Mg2In5Bi (Pbam), (100) surface, 6.8 Å film by HSE06 -> density of states within about 0.2 eV of the Fermi energy 0.344 states/eV per atom
Zr4AuAg (P4/mmm), (110) surface plane, 9.2 Å slab by PBEsol -> density of states within about 0.2 eV of the Fermi energy 1.397 states/eV per atom
Ti4VGe3 (I4/mcm), (101) surface plane, 4.4 Å slab by PBEsol -> density of states within about 0.2 eV of the Fermi energy 1.224 states/eV per atom
BaSbAs (P2_1/m), (010) surface plane, 4.3 Å slab by HSE06 -> density of states within about 0.2 eV of the Fermi energy 0.895 states/eV per atom
Ta2NbWRu2 (Cmmm) by r2SCAN-L -> density of states within about 0.2 eV of the Fermi energy 0.717 states/eV per atom
AuAg4Al (Cmmm) by mBEEF -> density of states within about 0.2 eV of the Fermi energy 0.266 states/eV per atom
Pt4Pd4Bi (I4/mmm), (110) surface, 12.0 Å film by r2SCAN+SOC -> density of states within about 0.2 eV of the Fermi energy 1.020 states/eV per atom
ErAgSi (P-62m) by PBEsol -> density of states within about 0.2 eV of the Fermi energy 2.556 states/eV per atom, spin polarisation in the vicinity of the Fermi level -86.11 %, maximum spin magnetic moment on a single atom 2.628 Bohr magnetons
IrSn4 (Ccce) by r2SCAN (remark: doubtful) -> density of states within about 0.2 eV of the Fermi energy 0.357 states/eV per atom
MnFe2Ge (F-43m), (110) surface plane, 4.0 Å slab by PBEsol -> density of states within about 0.2 eV of the Fermi energy 0.825 states/eV per atom, spin polarisation in the vicinity of the Fermi level -24.58 %, maximum spin magnetic moment on a single atom 2.975 Bohr magnetons
RhPt2Zn (I4/mmm), (100) surface, 3.8 Å film by PBEsol -> density of states within about 0.2 eV of the Fermi energy 1.200 states/eV per atom, maximum spin magnetic moment on a single atom 0.000 Bohr magnetons
Hf2PdH2 (I4/mmm), (101) surface plane, 6.1 Å slab by HSE06 -> density of states within about 0.2 eV of the Fermi energy 0.406 states/eV per atom
AlSn4 (Ccce), (001) surface plane, 6.6 Å slab by HSE06 -> density of states within about 0.2 eV of the Fermi energy 0.470 states/eV per atom
In2SbSe (P4/mmm), (110) surface, 14.8 Å film by BEEF-vdW -> density of states within about 0.2 eV of the Fermi energy 0.293 states/eV per atom
Y3Ru2Ge4 (C2/m), (010) surface plane, 8.6 Å slab by PBEsol -> density of states within about 0.2 eV of the Fermi energy 0.692 states/eV per atom
HfNb2P (Cmcm), (010) surface plane, 9.8 Å slab by HSE06 -> density of states within about 0.2 eV of the Fermi energy 0.596 states/eV per atom
δ-Al3Ni2 by mTASK -> density of states within about 0.2 eV of the Fermi energy 0.214 states/eV per atom
Hf3Pt2PdZnIn2, (010) slab, thickness ≈ 13 Å, indexed as {10-10} in the underlying hexagonal cell, Tl substituted for the outermost In by r2SCAN -> density of states within about 0.2 eV of the Fermi energy 0.615 states/eV per atom
FeAs4 (C2/m), (001) surface plane, 13.9 Å slab by optPBE-vdW -> density of states within about 0.2 eV of the Fermi energy 0.485 states/eV per atom
Sc2V3O8 (C2/m), (100) surface plane, 9.9 Å slab by PBEsol -> density of states within about 0.2 eV of the Fermi energy 0.458 states/eV per atom, spin polarisation in the vicinity of the Fermi level 80.65 %, maximum spin magnetic moment on a single atom 1.220 Bohr magnetons
ZrSeTe (C2/m), two-dimensional (2D) nanosheet, 1L by LDA -> density of states within about 0.2 eV of the Fermi energy 0.165 states/eV per atom
CoPt2Cu (I4/mmm), (100) surface plane, 3.8 Å slab by v2-sregTM -> density of states within about 0.2 eV of the Fermi energy 0.977 states/eV per atom, spin polarisation in the vicinity of the Fermi level -56.56 %, maximum spin magnetic moment on a single atom 2.166 Bohr magnetons
TiCu4 (I4/m), (100) surface plane, 8.7 Å slab by r2SCAN -> density of states within about 0.2 eV of the Fermi energy 0.601 states/eV per atom
Zr3Fe (Cmcm), (100) surface plane, 4.9 Å slab by HSE06 -> density of states within about 0.2 eV of the Fermi energy 0.467 states/eV per atom, spin polarisation in the vicinity of the Fermi level -30.23 %, maximum spin magnetic moment on a single atom 2.712 Bohr magnetons
Ta5Nb6Pd (Immm), (001) surface plane, 20.6 Å slab by r2SCAN -> density of states within about 0.2 eV of the Fermi energy 1.007 states/eV per atom
Ni4Zn (R-3m), (10-11) surface plane, 4.3 Å slab by HSE06 (remark: doubtful: the cells may be in different spin or electronic states, so their differences needn't come from the stated change) -> density of states within about 0.2 eV of the Fermi energy 0.238 states/eV per atom, spin polarisation in the vicinity of the Fermi level 0.61 %, maximum spin magnetic moment on a single atom 1.074 Bohr magnetons
MgZr2Mo (P4/mmm), (110) surface plane, 9.6 Å slab by HSE06 -> density of states within about 0.2 eV of the Fermi energy 0.910 states/eV per atom
YIrGa (Pnma), (001) surface plane, 3.8 Å slab by PBEsol (remark: doubtful) -> density of states within about 0.2 eV of the Fermi energy 0.498 states/eV per atom
BaPdGeSi2 (I4mm), (100) surface, 4.4 Å film by LDA (remark: doubtful) -> density of states within about 0.2 eV of the Fermi energy 0.543 states/eV per atom
CaCu2Si (R-3m), (10-10) surface plane, 7.1 Å slab by r2SCAN -> density of states within about 0.2 eV of the Fermi energy 0.263 states/eV per atom
MgZr3N4 (I4/mmm), (100) surface plane, 11.3 Å slab by vdW-DF-cx -> density of states within about 0.2 eV of the Fermi energy 0.265 states/eV per atom
SrIrRh2Ga4 (R-3m) by HSE06 -> density of states within about 0.2 eV of the Fermi energy 0.325 states/eV per atom